When tetragonal Ga6CoCa (P4/mmm) is calculated with r2SCAN, the Ga–Ga nearest-neighbor distance is 2.43 Å, the NN Co–Ga separation is 2.45 Å and the NN Ca–Ga separation is 3.15 Å.
When Ba3ThTe7 (Imm2) is calculated with r2SCAN+rVV10, the Te–Te nearest-neighbor distance is 2.76 Å, the NN Th–Te separation is 3.16 Å and the NN Ba–Te separation is 3.49 Å.
We ran r2SCAN on orthorhombic Pt8Y2P (Amm2) and found that its NN Pt–P separation is 2.18 Å, its Pt–Pt nearest-neighbor distance is 2.65 Å and its NN Y–Pt separation is 2.96 Å.
When orthorhombic C8H16CuIN2 (C222_1) is calculated with r2SCAN+rVV10, the NN N–H separation is 1.02 Å, the NN H–C separation is 1.09 Å, the NN N–Cu separation is 2.07 Å and the NN Cu–I separation is 2.41 Å.